First-principles data

Task: estimate the DD-r2SCAN result for F_O in cubic yttria (Ia-3, cubic) (lowest-energy configuration for each charge state) (remark: not checked against measurements).
Answer: algebraically smallest eigenvalue of Pij, the elastic dipole tensor, in the +1 charge state with EF at the valence-band edge (positive if the crystal expands) 0.0 eV, middle principal elastic dipole moment at charge +1, Fermi level at VBM (sign convention: positive expands the crystal) 1.1 eV and maximum principal elastic dipole, charge +1, EF − E_VBM = 0 (positive for expansion) 1.3 eV

Task: estimate the r2SCAN result for P_i in Si2N2O (disilicon dinitride oxide) (Cmc21, orthorhombic) (in the lowest-energy configuration along its migration path) (remark: not checked against measurements).
Answer: algebraically smallest eigenvalue of Pij, the elastic dipole tensor, in the -1 charge state with EF at the valence-band edge (positive if the crystal expands) 5.1 eV, middle principal elastic dipole moment at charge -1, Fermi level at VBM (sign convention: positive expands the crystal) 10.5 eV and maximum principal elastic dipole, charge -1, EF − E_VBM = 0 (positive for expansion) 21.6 eV

Q: What does HSE06 give for S_C in diamond (carbon) (lowest-energy configuration for each charge state)?
A: The algebraically smallest eigenvalue of Pij, the elastic dipole tensor, in the +1 charge state with EF at the valence-band edge (positive if the crystal expands) is 17.9 eV, the middle principal elastic dipole moment at charge +1, Fermi level at VBM (sign convention: positive expands the crystal) is 26.0 eV and the maximum principal elastic dipole, charge +1, EF − E_VBM = 0 (positive for expansion) is 26.0 eV.

Q: What does r2SCAN give for P_O in InGaZnO4 (IGZO) (P2/m, monoclinic) (cation-ordered structure, lowest-energy configuration for each charge state) (remark: not checked against measurements)?
A: The algebraically smallest eigenvalue of Pij, the elastic dipole tensor, in the +1 charge state with EF at the valence-band edge (positive if the crystal expands) is 7.5 eV, the middle principal elastic dipole moment at charge +1, Fermi level at VBM (sign convention: positive expands the crystal) is 15.5 eV and the maximum principal elastic dipole, charge +1, EF − E_VBM = 0 (positive for expansion) is 30.3 eV.

Q: What does DD-r2SCAN give for N_O in rhombohedral perovskite LAO (lowest-energy configuration for each charge state) (remark: rough, as the host's stress is far from linear; not checked against measurements)?
A: The algebraically smallest eigenvalue of Pij, the elastic dipole tensor, in the +3 charge state with EF at the valence-band edge (positive if the crystal expands) is 10.5 eV, the middle principal elastic dipole moment at charge +3, Fermi level at VBM (sign convention: positive expands the crystal) is 11.6 eV and the maximum principal elastic dipole, charge +3, EF − E_VBM = 0 (positive for expansion) is 30.9 eV.

Task: estimate the PBEsol result for Ir_Sc in L12 scandium trialuminide (remark: not checked against measurements).
Answer: lowest eigenvalue of the elastic dipole tensor (positive for lattice expansion) -3.3 eV, middle principal value of the elastic dipole tensor Pij (positive = expands the crystal) -3.3 eV and maximum eigenvalue of the elastic dipole tensor Pij (positive = expansive) 2.5 eV

Q: What does r2SCAN give for interstitial Au in zinc-blende SiGe (F-43m) (an ordered alloy, in the lowest form on its migration path) (remark: a rival form or path lies close; not checked against measurements)?
A: The algebraically smallest eigenvalue of Pij, the elastic dipole tensor, in the +1 charge state with EF at the valence-band edge (positive if the crystal expands) is 9.1 eV, the middle principal elastic dipole moment at charge +1, Fermi level at VBM (sign convention: positive expands the crystal) is 12.1 eV and the maximum principal elastic dipole, charge +1, EF − E_VBM = 0 (positive for expansion) is 12.1 eV.

Task: estimate the r2SCAN result for N_i in baddeleyite-type hafnia (lowest-energy configuration for each charge state) (remark: not checked against measurements).
Answer: algebraically smallest eigenvalue of Pij, the elastic dipole tensor, in the +3 charge state with EF at the valence-band edge (positive if the crystal expands) 4.2 eV, middle principal elastic dipole moment at charge +3, Fermi level at VBM (sign convention: positive expands the crystal) 11.1 eV and maximum principal elastic dipole, charge +3, EF − E_VBM = 0 (positive for expansion) 17.2 eV

Q: What does r2SCAN give for the Zr_Ti–v_Ti center in alpha-titanium (P63/mmc, hexagonal) (in the lowest-energy configuration along its migration path) (remark: a rival form or path lies close; the same calculation in PBEsol missed its lab check)?
A: The lowest eigenvalue of the elastic dipole tensor (positive for lattice expansion) is -4.2 eV, the middle principal value of the elastic dipole tensor Pij (positive = expands the crystal) is -0.3 eV and the maximum eigenvalue of the elastic dipole tensor Pij (positive = expansive) is 1.8 eV.

Q: What does DD-r2SCAN give for Ti_i in diamond-cubic germanium (Fd-3m, cubic) (lowest-energy configuration for each charge state)?
A: The algebraically smallest eigenvalue of Pij, the elastic dipole tensor, in the +2 charge state with EF at the valence-band edge (positive if the crystal expands) is 7.6 eV, the middle principal elastic dipole moment at charge +2, Fermi level at VBM (sign convention: positive expands the crystal) is 7.6 eV and the maximum principal elastic dipole, charge +2, EF − E_VBM = 0 (positive for expansion) is 8.2 eV.

Q: What does DD-r2SCAN give for Al on Si's site next to N on Si's site in diamond cubic Si (Fd-3m) (in its lowest form at each charge)?
A: The lowest eigenvalue of the elastic dipole tensor in charge state 0 (positive for lattice expansion) is -14.1 eV, the P2 (q = 0), elastic dipole tensor eigenvalue with P1 ≤ P2 ≤ P3 (positive for expansion) is -14.1 eV and the largest principal value of the elastic dipole tensor in charge state 0 (positive for lattice expansion) is -12.9 eV.

Q: What does HSE06 give for C_O in MgO (magnesium oxide) (Fm-3m, cubic) (lowest-energy configuration for each charge state) (remark: the supercell may bias an open shell's anisotropy; not checked against measurements)?
A: The algebraically smallest eigenvalue of Pij, the elastic dipole tensor, in the -1 charge state with EF at the valence-band edge (positive if the crystal expands) is 6.2 eV, the middle principal elastic dipole moment at charge -1, Fermi level at VBM (sign convention: positive expands the crystal) is 12.2 eV and the maximum principal elastic dipole, charge -1, EF − E_VBM = 0 (positive for expansion) is 12.2 eV.

Task: estimate the DD-r2SCAN result for N_O in α-quartz silica (lowest-energy configuration for each charge state) (remark: the supercell may bias an open shell's anisotropy; not checked against measurements).
Answer: lowest eigenvalue of the elastic dipole tensor in charge state 0 (positive for lattice expansion) -0.3 eV, P2 (q = 0), elastic dipole tensor eigenvalue with P1 ≤ P2 ≤ P3 (positive for expansion) 0.3 eV and largest principal value of the elastic dipole tensor in charge state 0 (positive for lattice expansion) 2.0 eV

Q: What does HSE06 give for Sb_N in β-silicon nitride (P63/m, hexagonal) (lowest-energy configuration for each charge state) (remark: not checked against measurements)?
A: The algebraically smallest eigenvalue of Pij, the elastic dipole tensor, in the +2 charge state with EF at the valence-band edge (positive if the crystal expands) is 6.9 eV, the middle principal elastic dipole moment at charge +2, Fermi level at VBM (sign convention: positive expands the crystal) is 43.8 eV and the maximum principal elastic dipole, charge +2, EF − E_VBM = 0 (positive for expansion) is 43.8 eV.

Q: What does r2SCAN give for interstitial H in HfZrO4 (Pc) (an ordered alloy, in the lowest form on its migration path) (remark: a rival form or path lies close; not checked against measurements)?
A: The algebraically smallest eigenvalue of Pij, the elastic dipole tensor, in the +1 charge state with EF at the valence-band edge (positive if the crystal expands) is -1.8 eV, the middle principal elastic dipole moment at charge +1, Fermi level at VBM (sign convention: positive expands the crystal) is 3.1 eV and the maximum principal elastic dipole, charge +1, EF − E_VBM = 0 (positive for expansion) is 5.3 eV.

Q: What does HSE06 give for interstitial Mn in rutile GeO2 (P42/mnm) (in the lowest form on its migration path) (remark: the supercell may bias an open shell's anisotropy; not checked against measurements)?
A: The algebraically smallest eigenvalue of Pij, the elastic dipole tensor, in the +3 charge state with EF at the valence-band edge (positive if the crystal expands) is 13.7 eV, the middle principal elastic dipole moment at charge +3, Fermi level at VBM (sign convention: positive expands the crystal) is 29.0 eV and the maximum principal elastic dipole, charge +3, EF − E_VBM = 0 (positive for expansion) is 38.5 eV.

Q: What does r2SCAN give for Be on Ga's site in β-Ga2O3 (C2/m) (in its lowest form at each charge) (remark: not checked against measurements)?
A: The algebraically smallest eigenvalue of Pij, the elastic dipole tensor, in the -1 charge state with EF at the valence-band edge (positive if the crystal expands) is -9.0 eV, the middle principal elastic dipole moment at charge -1, Fermi level at VBM (sign convention: positive expands the crystal) is -8.8 eV and the maximum principal elastic dipole, charge -1, EF − E_VBM = 0 (positive for expansion) is -6.4 eV.

Task: estimate the DD-r2SCAN result for the Cl_C–F_i center in 4H-silicon carbide (lowest-energy configuration for each charge state) (remark: not checked against measurements).
Answer: lowest eigenvalue of the elastic dipole tensor in charge state 0 (positive for lattice expansion) 23.9 eV, P2 (q = 0), elastic dipole tensor eigenvalue with P1 ≤ P2 ≤ P3 (positive for expansion) 29.3 eV and largest principal value of the elastic dipole tensor in charge state 0 (positive for lattice expansion) 34.2 eV

Q: What does r2SCAN give for Ir_Al in sapphire (aluminum oxide) (lowest-energy configuration for each charge state) (remark: not checked against measurements)?
A: The lowest eigenvalue of the elastic dipole tensor in charge state 0 (positive for lattice expansion) is 10.5 eV, the P2 (q = 0), elastic dipole tensor eigenvalue with P1 ≤ P2 ≤ P3 (positive for expansion) is 11.6 eV and the largest principal value of the elastic dipole tensor in charge state 0 (positive for lattice expansion) is 11.6 eV.

Q: What does r2SCAN give for P on O's site in rutile SnO2 (P42/mnm) (in its lowest form at each charge) (remark: the same atoms are lower as another defect; a doubtful state; not checked against measurements)?
A: The algebraically smallest eigenvalue of Pij, the elastic dipole tensor, in the +3 charge state with EF at the valence-band edge (positive if the crystal expands) is 30.7 eV, the middle principal elastic dipole moment at charge +3, Fermi level at VBM (sign convention: positive expands the crystal) is 31.9 eV and the maximum principal elastic dipole, charge +3, EF − E_VBM = 0 (positive for expansion) is 33.8 eV.

Q: What does DD-r2SCAN give for the B_Ga–O_As center in zinc-blende gallium arsenide (lowest-energy configuration for each charge state)?
A: The algebraically smallest eigenvalue of Pij, the elastic dipole tensor, in the -1 charge state with EF at the valence-band edge (positive if the crystal expands) is -23.2 eV, the middle principal elastic dipole moment at charge -1, Fermi level at VBM (sign convention: positive expands the crystal) is -11.6 eV and the maximum principal elastic dipole, charge -1, EF − E_VBM = 0 (positive for expansion) is -1.6 eV.

Task: estimate the r2SCAN result for the Ti_In–v_In center in bixbyite indium(III) oxide (lowest-energy configuration for each charge state) (remark: not checked against measurements).
Answer: algebraically smallest eigenvalue of Pij, the elastic dipole tensor, in the -2 charge state with EF at the valence-band edge (positive if the crystal expands) -6.2 eV, middle principal elastic dipole moment at charge -2, Fermi level at VBM (sign convention: positive expands the crystal) -2.4 eV and maximum principal elastic dipole, charge -2, EF − E_VBM = 0 (positive for expansion) 1.4 eV

Q: What does DD-r2SCAN give for Ge on In's site next to a vacancy of In in zinc-blende InP (F-43m) (in the lowest form on its migration path) (remark: the same calculation in r2SCAN missed its lab check)?
A: The algebraically smallest eigenvalue of Pij, the elastic dipole tensor, in the -2 charge state with EF at the valence-band edge (positive if the crystal expands) is -15.1 eV, the middle principal elastic dipole moment at charge -2, Fermi level at VBM (sign convention: positive expands the crystal) is -14.5 eV and the maximum principal elastic dipole, charge -2, EF − E_VBM = 0 (positive for expansion) is -12.5 eV.

Q: What does HSE06 give for Cu_Zn in wurtzite zinc oxide (lowest-energy configuration for each charge state) (remark: not checked against measurements)?
A: The algebraically smallest eigenvalue of Pij, the elastic dipole tensor, in the +1 charge state with EF at the valence-band edge (positive if the crystal expands) is -1.2 eV, the middle principal elastic dipole moment at charge +1, Fermi level at VBM (sign convention: positive expands the crystal) is 0.0 eV and the maximum principal elastic dipole, charge +1, EF − E_VBM = 0 (positive for expansion) is 3.2 eV.